DFT results

r²SCAN on HSE06 geometries gives substitutional W in silicon-I (charge 0, spin 1, about Td symmetry, nucleus: Si with 4 Si at 2.36 Å, 3.88 Å from the atom with the most spin, mean of 12 alike) a N↑ − N↓ in the atom's Voronoi cell of 0.021 electrons.